According to r2SCAN, tetragonal AgCaSr2Ba (P4/mmm) has a nearest neighbours (Ca–Ag) of 3.04 Å, a nearest neighbours (Sr–Ag) of 3.15 Å and a nearest neighbours (Ba–Sr) of 4.38 Å.
At the r2SCAN level, hexagonal GaAuTa4C2 (P-6m2) shows a nearest neighbours (Ta–C) of 2.16 Å, a nearest neighbours (Ta–Ga) of 2.81 Å and a nearest neighbours (Ta–Au) of 2.88 Å.
At the r2SCAN level, tetragonal ZnNi2Zr2 (P4/mbm) shows a nearest neighbours (Ni–Ni) of 2.49 Å, a nearest neighbours (Zr–Ni) of 2.57 Å and a nearest neighbours (Ni–Zn) of 2.76 Å.
According to r²SCAN+rVV10, monoclinic YNdRb2Se4 (P2/m) has a nearest neighbours (Y–Se) of 2.89 Å, a nearest neighbours (Nd–Se) of 2.96 Å and a nearest neighbours (Rb–Se) of 3.39 Å.
At the r2SCAN level, orthorhombic NbGe (P2_12_12_1) shows a nearest neighbours (Nb–Ge) of 2.58 Å and a nearest neighbours (Ge–Ge) of 2.63 Å.
At the r²SCAN+U level, tetragonal Ni2Fr3F7 (I4/mmm) shows a nearest neighbours (Ni–F) of 1.96 Å and a nearest neighbours (Fr–F) of 3.01 Å.
According to r2SCAN, tetragonal In3PdMg12 (P4/mmm) has a nearest neighbours (Mg–Mg) of 2.92 Å, a nearest neighbours (Mg–Pd) of 2.92 Å and a nearest neighbours (Mg–In) of 3.13 Å.
At the r2SCAN level, rhombohedral ordered Sr0.5Ca0.5YIn2 (R-3m) shows a nearest neighbours (Ca–In) of 3.28 Å, a nearest neighbours (Y–In) of 3.28 Å and a nearest neighbours (Sr–In) of 3.35 Å.
At the r²SCAN+rVV10 level, Fe4Te3Se (P1) shows a nearest neighbours (Fe–Se) of 2.42 Å, a nearest neighbours (Fe–Fe) of 2.56 Å and a nearest neighbours (Fe–Te) of 2.59 Å.
According to r2SCAN, triclinic AlFeLa4 (P-1) has a nearest neighbours (Fe–Fe) of 2.41 Å, a nearest neighbours (La–Fe) of 2.89 Å and a nearest neighbours (La–Al) of 3.15 Å.
According to r²SCAN+rVV10, HgMnSe2 (R-3m) has a nearest neighbours (Mn–Se) of 2.48 Å and a nearest neighbours (Hg–Se) of 3.52 Å.
At the r2SCAN level, tetragonal Mn4YCaGe4 (P4/mmm) shows a nearest neighbours (Ge–Ge) of 2.48 Å, a nearest neighbours (Mn–Ge) of 2.51 Å, a nearest neighbours (Y–Ge) of 3.16 Å and a nearest neighbours (Ca–Ge) of 3.20 Å.
At the r2SCAN level, tetragonal ZnPd4Ba2As3 (P-4m2) shows a nearest neighbours (Pd–As) of 2.56 Å, a nearest neighbours (Pd–Zn) of 2.56 Å and a nearest neighbours (Ba–Pd) of 3.41 Å.
At the r²SCAN+rVV10 level, LaSe2 (I4/mmm) shows a nearest neighbours (Se–Se) of 2.98 Å and a nearest neighbours (La–Se) of 3.08 Å.
According to r2SCAN, Sr2Pt4ZnIn3 (P-4m2) has a nearest neighbours (Pt–In) of 2.63 Å, a nearest neighbours (Pt–Zn) of 2.64 Å and a nearest neighbours (Sr–Pt) of 3.44 Å.
At the r²SCAN+rVV10 level, monoclinic Cu2UBa2As4 (C2/m) shows a nearest neighbours (Cu–As) of 2.46 Å, a nearest neighbours (U–As) of 2.83 Å and a nearest neighbours (Ba–As) of 3.30 Å.
According to r2SCAN, tetragonal Pt4Ni3Nb (I4/mmm) has a nearest neighbours (Ni–Pt) of 2.62 Å and a nearest neighbours (Nb–Pt) of 2.70 Å.
At the r²SCAN+rVV10 level, C6H10CuN8O6 (P-1) shows a nearest neighbours (N–H) of 1.02 Å, a nearest neighbours (C–O) of 1.23 Å, a nearest neighbours (C–N) of 1.35 Å and a nearest neighbours (Cu–N) of 1.98 Å.
At the r2SCAN level, tetragonal ScSr2HO3 (P4/nmm) shows a nearest neighbours (Sc–O) of 1.99 Å, a nearest neighbours (Sr–O) of 2.40 Å and a nearest neighbours (Sc–H) of 2.51 Å.
According to r2SCAN, Pd2CuAl3 (P4/mmm) has a nearest neighbours (Cu–Al) of 2.59 Å and a nearest neighbours (Pd–Al) of 2.62 Å.
According to r²SCAN+rVV10, monoclinic NbS4I (C2/c) has a nearest neighbours (S–S) of 2.08 Å, a nearest neighbours (Nb–S) of 2.50 Å and a nearest neighbours (I–I) of 3.13 Å.
At the r2SCAN level, tetragonal In2AgY6 (P4_2/mnm) shows a nearest neighbours (Y–Ag) of 3.07 Å and a nearest neighbours (Y–In) of 3.21 Å.
At the r2SCAN level, tetragonal Rh4Y2Ge3Sb (P-4m2) shows a nearest neighbours (Rh–Ge) of 2.41 Å, a nearest neighbours (Rh–Sb) of 2.55 Å and a nearest neighbours (Y–Ge) of 3.21 Å.
According to r2SCAN, tetragonal ordered MgIn0.5Al0.5 (P4/mmm) has a nearest neighbours (Mg–Al) of 2.99 Å and a nearest neighbours (In–In) of 3.11 Å.